Simulation summary

1. tetragonal LaRhGe3 (100) surface (I4mm, no. 107), LaRhGe3-terminated, with LaRhGe3 beneath: r²SCAN isotropic surface stress f (tensile positive) 2.2 N/m
2. Sc2Al (P63/mmc), (10-10) surface, ending in ScAl over 2 Sc: r²SCAN isotropic surface stress f (tensile positive) 1.7 N/m
3. monoclinic manganous phosphate (Mn3(PO4)2) (P2_1/c, no. 14), (011)-oriented surface, terminated by half a plane of O, with Mn, half a plane of O and P beneath: r2SCAN+U isotropic surface stress f (tensile positive) 0.5 N/m
4. UPdSn (P63/mmc), (11-20) surface, ending in UPdSn over UPdSn: r²SCAN isotropic surface stress f (tensile positive) 2.1 N/m
5. monoclinic CoGa2F9 (100) surface (C2/m, no. 12), terminated by half a plane of F, with Ga beneath: r2SCAN+U isotropic surface stress f (tensile positive) 0.8 N/m
6. orthorhombic CsNaMoO4·2H2O (001) surface (P2_12_12_1, no. 19), Na-terminated, with O beneath: r²SCAN isotropic surface stress f (tensile positive) -0.5 N/m
7. triclinic C7H12Li2O11S (1-10) surface (P-1, no. 2), Li-terminated, with O and H beneath: r2SCAN+rVV10 isotropic surface stress f (tensile positive) -0.1 N/m
8. orthorhombic Sc3Se2S (010) surface (Immm, no. 71), Sc3Se2S-terminated, with Sc3Se2S beneath: r²SCAN isotropic surface stress f (tensile positive) 2.9 N/m